Simulation summary

LaPd4Se2 [P42/mnm, tetragonal] was studied in HISS, where its electronic density of states near the Fermi level (within about 0.4 eV) equals 0.341 states/eV per atom.
Within LDA, Mn2Ge [P63/mmc, hexagonal] is found to have an electronic density of states near the Fermi level (within about 0.4 eV) of 1.020 states/eV per atom, a spin polarisation near the Fermi level of -20.47 % and a highest spin magnetic moment among all atomic sites of 2.388 μ_B.
V3Cr3Ge2 [R32, rhombohedral] was studied in PBEsol, where its electronic density of states near the Fermi level (within about 0.4 eV) equals 0.592 states/eV per atom.
Within LDA, Y5Ge2O12 [C2/m] is found to have an electronic density of states near the Fermi level (within about 0.4 eV) of 0.620 states/eV per atom.
Within PBEsol, Sc_Hf in CaHf2Ir2 [I4/mmm, tetragonal] (on 1 of 10 sublattice sites) is found to have an electronic density of states near the Fermi level (within about 0.4 eV) of 0.583 states/eV per atom.
Nb_Mo in VMoO5 [P4/n, tetragonal] (on 1 of 4 sublattice sites) was studied in OFR2, where its electronic density of states near the Fermi level (within about 0.4 eV) equals 0.153 states/eV per atom, its spin polarisation near the Fermi level equals 59.21 %, its net spin magnetization integrated over the cell equals 2.927 μ_B and its highest spin magnetic moment among all atomic sites equals 0.629 μ_B.
Within PBEsol, a neutral Pt-on-Au antisite (site 2 of 2) in PtAu2Zn [I-4m2] (32-atom cell) is found to have an electronic density of states near the Fermi level (within about 0.4 eV) of 0.293 states/eV per atom.
ordered Hf0.5Zr1.5CN [C2/m, monoclinic] was studied in r2SCAN, where its electronic density of states near the Fermi level (within about 0.4 eV) equals 0.263 states/eV per atom.
Rh5Si3 [Pbam, orthorhombic] was studied in HSE06, where its electronic density of states near the Fermi level (within about 0.4 eV) equals 0.343 states/eV per atom.
Within r2SCAN, a neutral Ir-on-Hf antisite in HfIr2In [I4/mmm] (32-atom cell) is found to have an electronic density of states near the Fermi level (within about 0.4 eV) of 0.263 states/eV per atom.
W_Cr in CrPt2Ni [P4/mmm, tetragonal] (doped with 25% tungsten) was studied in r2SCAN, where its electronic density of states near the Fermi level (within about 0.4 eV) equals 0.836 states/eV per atom, its spin polarisation near the Fermi level equals 26.55 %, its net spin magnetization integrated over the cell equals 11.87 μ_B and its highest spin magnetic moment among all atomic sites equals 3.283 μ_B.
Mg substituting for Sc (next to 4 Ag, 3 Ga and 1 Zn) in Sc4Ag2ZnGa [R-3m] (1 in 16) was studied in PBEsol, where its electronic density of states near the Fermi level (within about 0.4 eV) equals 0.868 states/eV per atom.
Within LDA, Zn_Ag (site 1 of 2) in Ag3Sn [I4/mmm, tetragonal] (on 1 of 24 sublattice sites) is found to have an electronic density of states near the Fermi level (within about 0.4 eV) of 0.315 states/eV per atom.
Within mBEEF, a neutral Mo vacancy (next to 6 Se) in TaMo3Se7Te [Cm] (24-atom cell) is found to have an electronic density of states near the Fermi level (within about 0.4 eV) of 0.306 states/eV per atom.
Within r2SCAN, V_N^× (site 2 of 2) in Zr4N3 [C2/m, monoclinic] (42-atom simulation cell) is found to have an electronic density of states near the Fermi level (within about 0.4 eV) of 0.398 states/eV per atom.
Within vdW-DF3-opt1, V2W3N5 [Cm] is found to have an electronic density of states near the Fermi level (within about 0.4 eV) of 0.515 states/eV per atom.